[r²SCAN+rVV10] bare Si(100), with buckled dimers (p(2×2)), surface Si atom (bonded to 3 Si, and to Cl of the adsorbate; 0.4 Å below the adsorbate-free surface's top heavy atom; one of 2 alike) beside intact adsorbed AlMeCl2, coverage 0.85 per nm² (remark: at best metastable, as a reacted form is lower): minimum Si–Si bond length = 2.36 Å, largest bond length d(Si–Si) = 2.40 Å, Si–Cl(ads) bond length = 2.36 Å